Simulation summary

MACE-MPA-0 (machine-learned potential) run on Bi3O14PSi2 in P1, No. 1 finished: bulk modulus = 41 GPa
DFT-LDA run on GeN4Si2 in R3m, No. 160, uniaxially strained by +3% along [0001] finished: calculated smallest direct gap = 2.143 eV
HSE run on ordered Al0.75Ga0.25As in P-43m, No. 215, +4.5% equibiaxial strain in (111), other strain components zero (remark: doubtful: it includes the strain energy of another functional's geometry) finished: energy relative to the unstrained cell = 76.73 meV/atom
DFT-LDA run on HfZrSe4 in R-3m finished: density of states within about 0.2 eV of the Fermi level = 0.358 states/eV per atom
PET-OMAD-S (machine-learned potential) run on Cl3K5S in P-62m, No. 189 (remark: without LO-TO splitting) finished: highest zone-center phonon frequency = 195 cm⁻¹
MS2 run on δ-WN in P-6m2 finished: density of states within about 0.2 eV of the Fermi level = 0.489 states/eV per atom, mean Fermi velocity = 7.384 10⁵ m/s
MACE-MPA-0+D3(BJ) (machine-learned potential) run on ordered InTe0.25Se0.5S0.25 in P3m1, No. 156 finished: elastic constant C44 = 7.21 GPa, Poisson's ratio (Hill average) = 0.310
GGA-PBE run on Ag9InSbSn in P4mm, No. 99, uniaxially strained by +2.4% along [110] finished: lattice constant a = 4.273 Å, lattice constant c = 12.87 Å, density = 9.380 g/cm³, mean distance to the nearest neighbour = 2.974 Å, shortest distance from Ag to its first shell of neighbours = 2.973 Å, longest distance from Ag to its first shell of neighbours = 3.068 Å